DFT results

We ran r²SCAN on a titanium-on-hafnium substitution paired with an indium-on-hafnium substitution (Ti$_{\mathrm{Hf}}$–In$_{\mathrm{Hf}}$) in monoclinic hafnium dioxide (No. 14) (charge state -1) and found that its Q_O (Bader, single atom at r = 0.7 Å from the defect centre) is -1.19 e, its Q_O (Bader, single atom at r = 2.3 Å from the defect centre) is -1.25 e, its q$_{Bader}$(O) for one atom 2.4 Å from the defect center (lower of 2 distinct values at this distance) is -1.33 e, its Bader charge on a single O atom at 2.4 Å from the defect centre, the higher of 2 distinct values there is -1.24 e, its q$_{Bader}$(O) averaged over 2 atoms 2.9 Å from the defect center is -1.31 e and its Q_O (Bader, single atom at r = 3.0 Å from the defect centre) is -1.29 e.